Simulation summary

Calculations on Mo2NbSi2V3 [#25] ([010] axis strained uniaxially by +1.5%) with OFR2 yield a DOS within ~0.2 eV of EF of 0.656 states/eV per atom.